DFT results

## N7NbTa6 (Pm, #6), hafnium substituting for tantalum (Hf(Ta)) (site 2 of 3), 1 in 12
DFT (PBEsol) results
substitution energy: -0.20 eV

## In3N2As (P3m1), Sn substituting for As (site 2 of 2), 1 in 6
SOGGA results
remark: doubtful: it includes the strain energy of another functional's geometry
substitution energy: 0.81 eV

## InLa4Te3 (I4/mmm, #139), gallium substituting for indium (Ga(In)), 1 in 4
PET-MAD-S 1.6 (machine-learned potential) results
substitution energy: -0.42 eV

## D022 Al3V (I4/mmm, #139), tantalum substituting for aluminum (Ta(Al)) (site 2 of 2), 1 in 27
r2SCAN-L results
substitution energy: 1.62 eV

## Nb2BGe (P63/mmc), Ga substituting for Ge, 1 in 8
r2SCAN meta-GGA results
remark: doubtful
substitution energy: 0.22 eV

## O8Ti3V (P2/m, #10), sulfur substituting for oxygen (S(O)) (site 4 of 4), 1 in 32
DFT (PBEsol) results
substitution energy: 4.07 eV

## Ca5GaGe2 (I4/mcm, #140), silicon substituting for gallium (Si(Ga)), 1 in 4
rMS-RPBEl results
remark: doubtful: it includes the strain energy of another functional's geometry
substitution energy: -0.25 eV

## β-Si2W, arsenic substituting for tungsten (As(W)), 1 in 9
r2SCAN meta-GGA results
substitution energy: 4.77 eV

## Ba5Bi2P (P-1, #2), selenium substituting for phosphorus (Se(P)), 1 in 4
r2SCAN+rVV10+SOC results
remark: doubtful: it includes the strain energy of another functional's geometry
substitution energy: -1.52 eV

## PdSi3P4 (I-42m), Bi substituting for Si (site 2 of 2), 1 in 12
HSE06 hybrid DFT results
remark: doubtful: it includes the strain energy of another functional's geometry
substitution energy: 2.12 eV

## Ba2GeSe4 (P21/m, #11), lead substituting for germanium (Pb(Ge)), 1 in 4
LAK results
remark: doubtful: it includes the strain energy of another functional's geometry
substitution energy: 1.22 eV

## 2H-S2W (P63/mmc, #194), silicon substituting for sulfur (Si(S)), 1 in 16
rVV10 results
substitution energy: 3.65 eV

## Ag2In (P-62m, #189), aluminum substituting for indium (Al(In)) (site 1 of 2), 1 in 9
HSE06 hybrid DFT results
substitution energy: -0.01 eV

## B1 CZr, lithium substituting for zirconium (Li(Zr)), 1 in 16
PET-OMat-S (machine-learned potential) results
substitution energy: 5.62 eV

## AuBaSn3 (I4mm, #107), palladium substituting for gold (Pd(Au)), 1 in 5
DFT-LDA results
remark: doubtful: it includes the strain energy of another functional's geometry
substitution energy: -0.74 eV

## ordered YTe0.5Se0.5 (R3m, #160), chlorine substituting for selenium (Cl(Se)), 1 in 7
DFT-LDA results
remark: doubtful: it includes the strain energy of another functional's geometry
substitution energy: 1.14 eV